{"formula": "CaMgOS", "sg": "Pca21", "xc": "DFT (r2SCAN)", "slope of Eg versus pressure [meV/GPa]": -23.4, "calculated hydrostatic deformation potential of the gap (dE_g/dlnV) [eV]": 1.77, "calculated volume deformation potential of the minimum direct band gap [eV]": 2.06, "bulk modulus of elasticity [GPa]": 75.4}
{"formula": "NH4V3O7", "sg": "P-1", "xc": "r2SCAN+U+rVV10", "slope of Eg versus pressure [meV/GPa]": -22.2, "calculated hydrostatic deformation potential of the gap (dE_g/dlnV) [eV]": 1.52, "calculated volume deformation potential of the minimum direct band gap [eV]": 1.50, "d(log moment)/d(log volume)": 0.02, "bulk modulus of elasticity [GPa]": 68.4}